First-principles data

RPBE//rev-vdW-DF2 run on the reaction Al(C2H5)* → Al* + C2H5* on Al-terminated Al3Ti(110) finished: forward activation barrier from the adsorbed reactant = 1.23 eV
RPBE//rev-vdW-DF2 run on reaction Ru(acac)(CO)2* → Ru(acac)(CO)* + CO* on Ru(10-15), acac: acetylacetonate (remark: the barrier may be too low, as DFT didn't follow the whole path) finished: forward activation barrier from the adsorbed reactant = 0.68 eV
r²SCAN+rVV10//rev-vdW-DF2 run on AlI2* ⟶ AlI* + I* at the Al-terminated (110) facet of γ-phase TiAl (remark: the same calculation in rev-vdW-DF2 missed its lab check; the slab's lower magnetic state isn't used) finished: forward activation barrier from the adsorbed reactant = 0.25 eV
rev-vdW-DF2 run on elementary step MoO(OH)Br2* → MoOBr2* + OH* over the Si termination of hexagonal MoSi2(10-11) (remark: this method missed its lab check) finished: forward activation barrier from the adsorbed reactant = 0.32 eV
rev-vdW-DF2 run on the reaction Ir(CH2CHCH2)* → Ir(CH2CHCH)* + H* on Ir(111) (remark: this method missed its lab check) finished: forward activation barrier from the adsorbed reactant = 0.88 eV
r²SCAN+rVV10//rev-vdW-DF2 run on Mo(cyclo-CCHCHCHCHCH)(CO)3* → Mo(CO)3* + cyclo-CCHCHCHCHCH* on Mo(110) (remark: the same calculation in rev-vdW-DF2 missed its lab check) finished: forward activation barrier from the adsorbed reactant = 0.47 eV
RPBE//rev-vdW-DF2 run on Pt(CH3)(CO)2* decomposition to Pt(CO)2* + CH3* on an Si-terminated PtSi(011) slab with axes labelled so that b < a < c finished: forward activation barrier from the adsorbed reactant = 0.19 eV
r²SCAN+rVV10//rev-vdW-DF2 run on reaction Ru(CH2C(CH)CH2)* → Ru* + CH2C(CH)CH2* on Ru/Si-terminated CsCl-type RuSi(110) (remark: the same calculation in rev-vdW-DF2 missed its lab check) finished: forward activation barrier from the adsorbed reactant = 1.41 eV